Calculated properties

Hf5Ir [C2/m]
functional: DFT (r2SCAN)
mean first-shell distance at the Hf site: 3.195 angstrom